Computed values

r²SCAN run on Th diffusion along the Σ3 (112)[1-10] symmetric tilt grain boundary in fcc Ir (remark: this method missed its lab check) finished: energy of the substitutional Th above the most stable state of Th there = 0.31 eV, energy of the pair of substitutional Th and a vacancy on Ir sites above the most stable state of Th there = 0.00 eV
r²SCAN run on Th interfacial diffusion along the coincidence boundary between Ir(111) and 3C-SiC(111) terminated by Si, matched at 4:3 surface cells, rotated by 30°, SiC strained by 1.9% and 1.9% (remark: this method missed its lab check; an idealized interface) finished: energy of the substitutional Th above the most stable state of Th there = 0.00 eV, energy of the pair of substitutional Th and a vacancy on Ir sites above the most stable state of Th there = 0.33 eV